Calculated properties

Task: estimate the HLE17 result for L12 TiRh₃.
Answer: theoretical band gap 0.00 eV
As measured, it has a band gap of 0 eV (a metal, no gap).

Q: What does r2SCAN meta-GGA give for Ca₂Al₂S₂Se₃ (P3̄m1, No. 164)?
A: The theoretical smallest direct gap is 1.791 eV.

Task: estimate the PET-OMAD-S (machine-learned potential) result for Sr₂Cu₂CdGe₃ (Amm2, No. 38).
Answer: bulk modulus 58 GPa

Q: What does HSE06 hybrid DFT give for La2Pd4Sn3Si (P-4m2)?
A: The formation energy is -0.96 eV per atom.

Task: estimate the r2SCAN meta-GGA result for pyrite-type GeN₂.
Answer: onset of strong absorption (10 per μm) 3.971 eV, reflectance at 589 nm 20.40 %, refractive index at 589 nm 2.648, extinction coefficient at 589 nm 0.000, refractive index at 193 nm 3.293 and extinction coefficient at 193 nm 1.514

Q: What does M06-SX give for LaCu₃Sb₂ (P3̄m1, No. 164)?
A: The theoretical band gap is 0.00 eV.

Task: estimate the PET-OMat-S (machine-learned potential) result for Fe6CoNi5 (P2/m).
Answer: shear modulus (Hill average) 75.46 GPa, Young's modulus (Hill average) 196.3 GPa, Poisson's ratio (Hill average) 0.301, longitudinal speed of sound in a polycrystal 5.583 km/s, transverse speed of sound in a polycrystal 2.980 km/s and elastic Debye temperature 443.0 K

Q: What does rev-vdW-DF2 give for MgCdSn₂O₄ (Pmm2, No. 25)?
A: The volume is 17.2 Å³ per atom.